Computed values

HSE06 on r²SCAN geometries run on non-crystalline InGaZnO4 formed by cooling at 3 kelvin per picosecond, Zn atom (bonded to 4 O; 3.59 Å from the defect) at an O vacancy holding two H (charge +2; as one H on metal and a hydroxyl; the missing O was bonded to 3 Ga; nearest metals Ga at 1.6 Å, Ga at 2.1 Å, Ga at 2.7 Å, Ga at 2.9 Å and In at 3.4 Å) (remark: such values missed their lab check; a learned potential made the glass; includes a lasting rearrangement of the glass) finished: quadrupole coupling C_Q of ⁶⁷Zn = 13.9 MHz
r²SCAN run on amorphous 3:1:1 indium-gallium-zinc oxide, Zn atom (bonded to 4 O at 1.90 to 2.04 Å), undefected host, quenched structure no. 1 (remark: such values missed their lab check; a learned potential made the glass) finished: quadrupole coupling C_Q of ⁶⁷Zn = 28.1 MHz, field-gradient asymmetry η = 0.72
LAK on r²SCAN geometries run on a-InZnO (In:Zn = 1:3), Zn atom (bonded to 4 O at 1.93 to 2.08 Å), undefected host, quenched structure no. 3 (remark: such values missed their lab check; a learned potential made the glass) finished: quadrupole coupling C_Q of ⁶⁷Zn = 18.0 MHz
r²SCAN run on a-InZnO (In:Zn = 1:5), Zn atom (bonded to 4 O and 1 H; to 4 O without the defect; 1.90 Å from the defect) at interstitial H (charge -1; as H on metal; nearest metals Zn at 1.6 Å, Zn at 1.9 Å, Zn at 2.4 Å, Zn at 2.4 Å and Zn at 2.9 Å) (remark: such values missed their lab check; a learned potential made the glass; usually not the lowest form at this charge) finished: quadrupole coupling C_Q of ⁶⁷Zn = -23.9 MHz, field-gradient asymmetry η = 0.17
HSE06 on r²SCAN geometries run on amorphous Ga-Zn oxide (Ga:Zn = 1:5), Zn atom (bonded to 4 O at 1.90 to 2.08 Å), defect-free, quenched sample 2 (remark: such values missed their lab check; a learned potential made the glass) finished: quadrupole coupling C_Q of ⁶⁷Zn = 27.5 MHz
r²SCAN run on amorphous 1:1:2 indium-gallium-zinc oxide, Zn atom (bonded to 4 O at 1.96 to 2.15 Å), undefected host, quenched structure no. 2 (remark: such values missed their lab check; a learned potential made the glass) finished: quadrupole coupling C_Q of ⁶⁷Zn = 18.8 MHz, field-gradient asymmetry η = 0.69
r²SCAN run on amorphous 5:1:6 indium-gallium-zinc oxide, Zn atom (bonded to 4 O at 1.90 to 2.01 Å) (the higher in coupling of 2 such), undefected host, quenched structure no. 4 (remark: such values missed their lab check; a learned potential made the glass) finished: quadrupole coupling C_Q of ⁶⁷Zn = 14.7 MHz, field-gradient asymmetry η = 0.48
HSE06 on r²SCAN geometries run on amorphous 2:1:2 indium-gallium-zinc oxide, Zn atom (bonded to 5 O; 3.92 Å from the defect) at an O vacancy holding one H (charge +1; as H on metal; the missing O was bonded to 2 In and 2 Zn; nearest metals In at 2.1 Å, In at 2.3 Å, Zn at 2.5 Å, Zn at 3.1 Å and In at 3.7 Å) (remark: such values missed their lab check; a learned potential made the glass) finished: quadrupole coupling C_Q of ⁶⁷Zn = 25.9 MHz
LAK on r²SCAN geometries run on amorphous 1:1:4 indium-gallium-zinc oxide, Zn atom (bonded to 4 O; 3.97 Å from the defect) at an O vacancy holding one H (charge -1; as H on metal; the missing O was bonded to 1 In, 1 Ga and 2 Zn; nearest metals Zn at 1.6 Å, In at 1.6 Å, Zn at 2.1 Å, Zn at 2.4 Å and Ga at 2.9 Å) (remark: such values missed their lab check; a learned potential made the glass; it may ionize in a larger cell; metals trap two of the electrons, and in HSE06 such forms are almost never as stable as charge +1; the sign means little, as η is near 1) finished: quadrupole coupling C_Q of ⁶⁷Zn = 30.9 MHz
r²SCAN run on amorphous 1:3:6 indium-gallium-zinc oxide, Zn atom (bonded to 4 O; 2.36 Å from the defect) at interstitial H (charge +1; as a hydroxyl; nearest metals Zn at 2.4 Å, Ga at 2.4 Å, Ga at 2.5 Å, Ga at 2.5 Å and Zn at 2.6 Å) (remark: such values missed their lab check; a learned potential made the glass; includes a lasting rearrangement of the glass) finished: quadrupole coupling C_Q of ⁶⁷Zn = 18.5 MHz, field-gradient asymmetry η = 0.39
r²SCAN run on amorphous 1:3:2 indium-gallium-zinc oxide, Zn atom (bonded to 4 O; 3.18 Å from the defect) at an O vacancy holding one H (charge -1; as H on metal; the missing O was bonded to 1 In, 1 Ga and 1 Zn; nearest metals Zn at 1.5 Å, Ga at 1.6 Å, In at 2.4 Å, Ga at 3.1 Å and Zn at 3.3 Å) (remark: such values missed their lab check; a learned potential made the glass; the structure isn't a minimum in HSE06; metals trap two of the electrons, and in HSE06 such forms are almost never as stable as charge +1) finished: quadrupole coupling C_Q of ⁶⁷Zn = 20.1 MHz, field-gradient asymmetry η = 0.69
LAK on r²SCAN geometries run on a-InZnO (In:Zn = 1:2), Zn atom (neighbours O at 1.85, 1.88 and 1.95 Å; nearest metal Zn at 2.90 Å; 2.43 Å from the defect) at an O vacancy (charge +2; the missing O was bonded to 2 In and 2 Zn; nearest metals In at 2.2 Å, Zn at 2.3 Å, Zn at 2.4 Å, In at 2.6 Å and Zn at 3.4 Å) (remark: such values missed their lab check; a learned potential made the glass; includes a lasting rearrangement of the glass) finished: quadrupole coupling C_Q of ⁶⁷Zn = 54.4 MHz, field-gradient asymmetry η = 0.43
HSE06 on r²SCAN geometries run on amorphous 3:1:2 indium-gallium-zinc oxide, Zn atom (bonded to 4 O; 3.08 Å from the defect) at an O vacancy holding two H (charge +2; as one H on metal and a hydroxyl; the missing O was bonded to 1 In, 1 Ga and 2 Zn; nearest metals Zn at 1.7 Å, Ga at 2.0 Å, Zn at 2.1 Å, In at 3.0 Å and Ga at 3.4 Å) (remark: such values missed their lab check; a learned potential made the glass; includes a lasting rearrangement of the glass) finished: quadrupole coupling C_Q of ⁶⁷Zn = 25.2 MHz
HSE06 on r²SCAN geometries run on amorphous In-Ga-Zn oxide (In:Ga:Zn = 5:1:3), Zn atom (bonded to 4 O; 3.95 Å from the defect) at interstitial H (charge -1; as a hydroxyl; nearest metals Zn at 2.5 Å, Zn at 2.6 Å, Zn at 2.6 Å, In at 2.9 Å and In at 2.9 Å) (remark: such values missed their lab check; a learned potential made the glass; metals trap two of the electrons, and in HSE06 such forms are almost never as stable as charge +1; includes a lasting rearrangement of the glass) finished: quadrupole coupling C_Q of ⁶⁷Zn = 24.2 MHz
LAK on r²SCAN geometries run on amorphous 4:2:3 indium-gallium-zinc oxide, Zn atom (bonded to 3 O; 3.77 Å from the defect) at interstitial H (charge -1; as H on metal; nearest metals Zn at 1.6 Å, Zn at 2.0 Å, Ga at 2.5 Å, In at 3.2 Å and In at 3.2 Å) (remark: such values missed their lab check; a learned potential made the glass; usually not the lowest form at this charge) finished: quadrupole coupling C_Q of ⁶⁷Zn = 51.6 MHz